DFT results

formula & space group & case & theory & result \\
\hline
(010)-oriented Ba2 Ca1 S3 surface & Immm, no. 71 & 12.3 Å thick film & DFT-LDA & ionization potential 4.03 eV \\
(010)-oriented As1 Cu3 Te4 surface & Pmn2$_{1}$, no. 31 & 14.3 Å thick film & HISS & theoretical bandgap energy 0.00 eV \\
Na5CuAs2 & C2/m & - & DFT (PBEsol) & onset energy of strong light absorption (abs. coeff. 10/μm) 1.558 eV; reflectivity R(λ = 589 nm) 38.24 %; index of refraction at 589 nm 3.605; extinction coefficient at 589 nm 1.464; index of refraction at 193 nm 0.812; extinction coefficient at 193 nm 1.643 \\
O4 Sn1 Zr1 & C2/c, no. 15 & - & HISS & theoretical bandgap energy 6.21 eV \\
(001)-oriented Cs2 Po5 surface & C2/m, no. 12 & 15.9 Å thick film & r2SCAN meta-GGA & ionization potential 3.29 eV \\
MgLaAg2 & P63/mmc & (10-10) surface, 4.2 Å film & r2SCAN meta-GGA & theoretical bandgap energy 0.00 eV \\
Ag1 Ru1 Sn4 & Fmmm, no. 69 & $\mathrm{Bi_{Sn}}$ defect, 1 out of 16 & DFT (PBEsol) & mean density of states in a window of roughly ±0.4 eV centred on E$_{F}$ 0.361 states/eV per atom \\
ordered Ta$_{0.2}$Nb$_{0.8}$N & Cm, no. 8 & $\mathrm{O_{N}}$ defect (site 4 of 5), 20% O substitution & r2SCAN meta-GGA & a-axis lattice constant 7.733 angstrom; lattice parameter b 2.946 angstrom; c 10.09 angstrom; mean dopant-site bond length (CN = 6) 2.253 angstrom; relative change in volume per atom 0.526 % \\
(001)-oriented Ir1 Ni2 surface & I4/mmm, no. 139 & 20.6 Å thick film & HSE06 hybrid DFT & electron work function 4.79 eV \\
(10$\bar{1}$0)-oriented As1 Ba3 Na3 Sb2 surface & P$\bar{6}$2m, no. 189 & 21.6 Å thick film & HSE06 hybrid DFT & surface energy γ 0.59 J m-2 \\
Br12 Cs3 Pb4 Rb1 & Im$\bar{3}$m, no. 229 & - & r2SCAN meta-GGA & reciprocal of the direction-averaged inverse hole effective mass 0.175 m_0 \\
Bi2 Cs1 Cu1 K4 & R$\bar{3}$m, no. 166 & - & DFT (PBEsol) & maximum phonon frequency at Γ (simulation cell) 219.7 cm^-1; mixing energy relative to Cs$_{5}$CuBi$_{2}$ and K$_{5}$CuBi$_{2}$ in the R$\bar{3}$m structure -5.969 meV per atom \\